Simulation summary

rev-vdW-DF2 gives solid Ti2(OiPr)4Cl4 (molecular crystal, space group P21/c, 2 formula units per primitive cell) a volumetric mass density of 1.471 g/cm³, a lattice constant along the unique axis of 7.888 Å and a lowest optic mode frequency at the Brillouin-zone centre of 24 cm-1.
rev-vdW-DF2 predicts that solid In2(dmap)2(Me)4 (molecular crystal, space group P21/c, 4 formula units per primitive cell, an ordered model of a disordered crystal) has a volumetric mass density of 1.617 g/cm³ and a lattice constant along the unique axis of 8.050 Å.
r2SCAN+rVV10 predicts that the P21/c monoclinic phase of HfO2 with Al dopants on 3.12% of cation sites and Nb co-dopants on 3.12% (stress-free, one quasi-random Hf30AlNbO64 cell) has a mass per unit volume of 9.912 g/cm³ and an effective polar-mode frequency of 344 cm-1.
r2SCAN+rVV10 gives Nb- and N-doped o-ZrO2 (Pca2₁), Nb on 6.25% of cation sites and N on 3.12% of anion sites (stress-free, one quasi-random Zr30Nb2O62N2 cell) a mass per unit volume of 6.053 g/cm³ and an effective polar-mode frequency of 305 cm-1.
GGA-PBEsol gives randomly placed Al atoms on Sc sites in Al3Sc (space group Pm-3m, no. 221) (12.0 per 100 lattice sites, or 48% of the Sc sites) a mass per unit volume of 2.90 g/cm³ and a relative volume difference from the pristine crystal with the same number of sites (uncertain by 0.5 percentage points or more) of -0.9 %.
r2SCAN+rVV10 predicts that wurtzite AlN alloyed with Mg and Sn at 25% and 25% of the cation sites, respectively (stress-free, one quasi-random Al24Mg12Sn12N48 cell) has a mass per unit volume of 4.374 g/cm³, an effective polar phonon frequency perpendicular to the c axis of 566 cm-1 and an effective polar phonon frequency parallel to c of 517 cm-1.
rev-vdW-DF2 predicts that bulk solid Cu4(C3H9O3P)4(O2CCF3)4 (C3H9O3P structure in SMILES: COP(OC)OC) (molecular crystal, space group P-1, 2 formula units per primitive cell, an ordered model of a disordered crystal) has a volumetric mass density of 1.940 g/cm³ and a lowest optic mode frequency at the Brillouin-zone centre of 14 cm-1.
r2SCAN+rVV10 predicts that t-phase HfO2 (P42/nmc) with 6.25% Y (cation-site basis) and 1.56% compensating O vacancies (O-site basis) (clamped to the polar phase's (001) plane at +3% biaxial strain, in its own lowest orientation, one quasi-random Hf30Y2O63 cell) (remark: the tetragonal cell is distorted, and is tetragonal only on average) has a mass per unit volume of 9.624 g/cm³ and an effective polar-mode frequency of 251 cm-1.
r2SCAN+rVV10 gives Ti-doped polar orthorhombic HfO2 (Pca2₁) with Ti on 12.5% of cation sites ((111) film at 0% biaxial strain, one quasi-random Hf28Ti4O64 cell) a mass per unit volume of 9.914 g/cm³ and an effective polar-mode frequency of 292 cm-1.
r2SCAN+rVV10 gives Gd-doped monoclinic Hf0.5Zr0.5O2 (P21/c) with Gd on 12.5% of cation sites and charge-compensating vacancies on 3.12% of O sites (clamped to the polar phase's (111) plane at +2% biaxial strain, in its own lowest orientation, one quasi-random Hf14Zr14Gd4O62 cell) a mass per unit volume of 8.109 g/cm³ and an effective polar-mode frequency of 328 cm-1.
rev-vdW-DF2 predicts that solid Ga(C9H15N2)(Me)2 (C9H15N2 has SMILES CC(C)(C)NCc1ccc[n-]1) (molecular crystal, space group P21/c, 4 formula units per primitive cell, hypothetical packing copied from the Al analogue) has a volumetric mass density of 1.315 g/cm³ and a lattice constant along the unique axis of 12.716 Å.
GGA-PBEsol gives randomly placed Ge atoms on Si sites in NiSi2 (space group Fm-3m, no. 225) (5.8 per 100 lattice sites, or 9% of the Si sites) a mass per unit volume of 5.12 g/cm³ and a relative volume difference from the pristine crystal with the same number of sites (uncertain by 0.5 percentage points or more) of 1.4 %.